Computed values

Mg₂IrCu₃ (R-3m, No. 166), (0001) facet
functional: r²SCAN
γ_surf: 1.53 J m⁻²

MnFe₂Co₃ (P4/mmm, No. 123), (110) facet
functional: r²SCAN
γ_surf: 2.71 J m⁻²